Calculated properties

Calculations on diffusion of the interstitial Cu along the (11-22) twin boundary in WC-type TaN with RPBE (remark: not checked against measurements) yield a segregation energy from the same defect in bulk TaN (negative if bound) of -7.26 eV.